compound; space group; system; functional; remark; result; lab value
RuCoSi2(110) slab; P4/mmm; 4.1 Å film; DFT-PBEsol; -; WF 5.06 eV; -
WMoS2Se2; Cm; -; PET-OMAD-S+D3(BJ) (machine-learned potential); -; average volume per atom 17.6 Å³/atom; -
ordered Ga0.5Al0.5P(11-20) slab; P3m1; 9.6 Å film; HSE06@PBE; -; IP 6.09 eV; -
MgAl2; Cmcm; neutral V_Al (next to 8 Al and 4 Mg), 36-atom cell, Al-rich; SevenNet-0 (machine-learned potential); -; defect formation energy 0.34 eV; -
ordered MoS0.5Se1.5; P2/m; two-dimensional structure, 1 layer; LAK; doubtful: it includes the strain energy of another functional's geometry; heat of formation -0.69 eV atom⁻¹; -
rhombohedral graphite (C); R-3m; neutral Li_i, under -0.75% of biaxial strain in the (0001) plane, 32-atom cell; rev-vdW-DF2; -; maximum host-atom displacement Δr_max 0.237 angstrom; -
rutile IrO2; -; H_O, 1 in 16; DFT (r2SCAN); -; substitutional energy 2.87 eV; -
ordered Sc0.5In0.5N; Pmm2; C_N (site 5 of 6), 8.33% C; DFT (r2SCAN); doubtful: the moment doesn't fit the electron count, so bands are partly filled on this k-mesh; "net spin magnetic moment per cell 0.748 μB; maximum local spin moment 0.210 μB"; -
LaAlO3; Imma; neutral O_i, 40-atom cell, from the pure elements; DFT-PBEsol; -; defect formation energy 2.39 eV; -
Zn2STe; R3m; (11-20) surface, 6.1 Å film; HSE06@PBE; -; calculated minimum direct band gap 2.750 eV; -
delafossite CuScO2; R-3m; (10-10) surface, 4.6 Å film; DFT-PBEsol; -; WF 4.38 eV; -
Ta5Si3; Fmmm; Sb_Si (10-fold site), 1 in 12; optB88-vdW; -; DOS near E_F (about ±0.4 eV) 0.386 states/eV per atom; -
MgTa2O6; P42/mnm; (001) surface, 9.2 Å film; DFT-PBEsol; -; IP 7.56 eV; -
BaPd2PSb; Cm; -; PET-OMAD-S (machine-learned potential); -; average volume per atom 22.4 Å³/atom; -
Cs2O(11-20) slab; R-3m; 4.3 Å film; DFT (r2SCAN); -; IP 1.95 eV; -
TiSSe; R3m; sheet, 2 layers; r²SCAN+rVV10; doubtful; electron affinity χ 5.83 eV; -
GaAl5P6; P3m1; neutral Al vacancy (site 5 of 5), 36-atom cell; HSE03; doubtful: the moment doesn't fit the electron count, so bands are partly filled on this k-mesh; "calculated largest eigenvalue gap in the neighborhood of the Fermi level 1.387 eV; calculated occupied-unoccupied gap 0.000 eV; net spin magnetic moment per cell 1.999 μB; maximum local spin moment 0.292 μB"; -
YRe2SiC; Cmcm; -; r²SCAN+rVV10; -; DOS near E_F (about ±0.4 eV) 0.453 states/eV per atom; -
vacancy-ordered double perovskite Rb2WCl6; Fm-3m; neutral Cl vacancy, 36-atom cell; vdW-DF-cx; doubtful: the average over energy may be far from the value at the Fermi level itself, and can even change the other way; DOS near E_F (about ±0.4 eV) 0.834 states/eV per atom; -
Nb(110) slab; -; 9.4 Å film; EAM (force field); -; surface energy 2.04 J m-2; Nb (Im-3m): mean surface energy 2.21 J/m² (at melting point, in vacuum, zero creep)
La2BiO2; I4/mmm; neutral Bi vacancy, 25-atom cell; DFT (r2SCAN); -; "mean outward displacement of first-shell atoms from the defect site -0.036 angstrom; maximum host-atom displacement Δr_max 0.155 angstrom"; -
RuNiSi2; P4/mmm; Ir substituting for Ru, 1 in 8; DFT-PBEsol; -; "length of lattice vector a 2.909 angstrom; lattice constant c 5.536 angstrom; mean distance between the dopant and its 14 nearest neighbours 2.685 angstrom; ΔV_atom/V_atom 0.386 %"; -
zinc-blende GaN(110) slab; -; 7.9 Å film; DFT-PBEsol; -; surface energy 1.96 J m-2; -
ordered Al0.75In0.25; I4/mmm; neutral C_i, 36-atom cell, In-rich; DFT (r2SCAN); -; defect formation energy 0.79 eV; -